Ca$_{4}$Ni$_{5}$As$_{5}$ (#63) | DFT (PBE) | volume 18 Å³/atom
Li2NbBiO6 (R-3), +1.5% uniaxial strain along [0001], other dimensions held | DFT (PBEsol) | computed band gap E$_{g}$ 1.3 eV
Au (Im-3m) | DFT (PBEsol) | average DOS within approximately ±0.2 eV of the Fermi level 0.281 states/eV per atom | mean carrier speed at the Fermi energy 14.07 10⁵ m/s | elastic constant C$_{11}$ 168.1 GPa | elastic constant C$_{12}$ 178.2 GPa | elastic constant C$_{44}$ 72.52 GPa
TiVO$_{4}$ (#7), +0.75% (001) biaxial strain | DFT-LDA | average DOS within approximately ±0.4 eV of the Fermi level 0.373 states/eV per atom | spin polarization P close to the Fermi level 75.37 % | largest local spin magnetic moment μ$_{spin}$ 0.882 μB
MnBiS2Cl (C2/m), +2% biaxial strain in the (001) plane | BLYP+U | CBM effective mass 0.43 m_0
tetragonal thallium cesium scandium fluoride (Tl₂CsScF₆) (I4/m, #87), under an applied pressure of 4 GPa | r2SCAN meta-GGA | cell parameter a 6.225 angstrom | lattice parameter c 9.530 angstrom | theoretical density 6.301 g cm⁻³ | mean NN distance 2.224 angstrom | d$_{min}$(F–first shell) 1.997 angstrom | distance from F to its farthest first-shell neighbor 2.018 angstrom
Pb$_{3}$SnTe$_{4}$ (#123), -2.4% (001) biaxial strain | AM05 | volume 32 Å³/atom
WMoS$_{4}$ (#160), uniaxially strained by +2% along [11$\bar{2}$0] | PBE+D3(BJ) | cell parameter a 3.159 angstrom | lattice parameter c 35.93 angstrom | theoretical density 6.467 g cm⁻³ | mean NN distance 2.397 angstrom | d$_{min}$(S–first shell) 2.393 angstrom | distance from S to its farthest first-shell neighbor 2.418 angstrom
delafossite copper aluminum oxide (#166), -0.8% (0001) biaxial strain | DFT (PBEsol) | CBM effective mass 0.68 m_0
ZnCuSi2 (Pmn21), on the lattice of CoCuSi2 | DFT-LDA | average DOS within approximately ±0.2 eV of the Fermi level 0.327 states/eV per atom
In2GaAl3As6 (Cm) | DFT (PBE) | computed minimum direct band gap 0.498 eV
Ba$_{2}$AlSbO$_{6}$ (#123) | r²SCAN+D3(BJ)-ATM | ΔE$_{f}$ -2.7 eV per atom